DFT results

orthorhombic Si2As2O (Cmc21); PBEsol; effective mass of electrons 0.37 m_0
monoclinic GaAl2PAs2 (Cm), -2.25% (001) biaxial strain; r2SCAN; effective mass of electrons 0.34 m_0
monoclinic GeSi2N4 (Pm), -2% [001] uniaxial strain; PBE; effective mass of electrons 0.40 m_0
ScCdInO4 (R3m); LDA; effective mass of electrons 0.25 m_0
monoclinic In3TeSeS (Cm), at 1.5 gigapascals; LDA (remark: doubtful: the gap is so narrow that the bands may be inverted); effective mass of electrons 0.08 m_0
orthorhombic ordered Sn0.25Si0.75O2 (Immm), -2% (001) biaxial strain; PBE; effective mass of electrons 0.36 m_0
CsRbLiInCl6 (F-43m); PBEsol; effective mass of electrons 0.48 m_0
Ruddlesden-Popper distrontium stannate (I4/mmm), -1.2% (100) biaxial strain; PBE; effective mass of electrons 0.35 m_0
rhombohedral B2NP (R3m); PBE; effective mass of electrons 0.41 m_0
rhombohedral MnSbS3 (R-3); vdW-DF-C09 (remark: doubtful: the gap is so narrow that the bands may be inverted); effective mass of electrons 0.78 m_0
SnSiO4 (P21), -1.5% biaxial strain in the (010) plane; PBEsol; effective mass of electrons 0.51 m_0
orthorhombic NaLaTi2O6 (sodium lanthanum titanate) (Pmm2), at 10 gigapascals; LDA (remark: doubtful); effective mass of electrons 0.56 m_0
monoclinic K4ZrCO6 (C2), cell parameters taken from K4TiCO6; PBEsol; effective mass of electrons 0.59 m_0
monoclinic Al4GeO8 (C2/m); PBE; effective mass of electrons 0.41 m_0
tetragonal In5AlP6 (P-4m2); WC; effective mass of electrons 0.07 m_0
beta-TaNO, uniaxial ε_[001] = -3.6%, ε⊥ = 0; r2SCAN; effective mass of electrons 0.89 m_0
monoclinic ordered Mg0.375Cd0.5Hg0.125Te (Pm); revPBE; effective mass of electrons 0.11 m_0
ordered In0.5Ga0.5S0.5Se0.5, sheet, uniaxial strain εxx = -1%, x ∥ shortest lattice vector; PBEsol+D3(BJ); effective mass of electrons 0.20 m_0
LaYO3 (P3m1); PBEsol; effective mass of electrons 1.88 m_0
orthorhombic ordered PbS0.25Se0.75 (Imma); PBE (remark: doubtful: the gap is so narrow that the bands may be inverted); effective mass of electrons 0.12 m_0
monoclinic GeBiSbS4 (Cm); optB88-vdW; effective mass of electrons 0.39 m_0
tetragonal KMgAs (P4/nmm); PBE; effective mass of electrons 0.14 m_0
Mg3CdO4 (Pm-3m), -2% biaxial strain in the (001) plane; GLLB-SC; effective mass of electrons 0.32 m_0
orthorhombic barium metatitanate, +2.4% (001) biaxial strain; PBEsol (remark: doubtful: the result may have an error that comes from the set-up or the analysis); effective mass of electrons 1.14 m_0; vs measured: BaTiO3 (P4mm): electron mass = 6.5 m_e (n-type)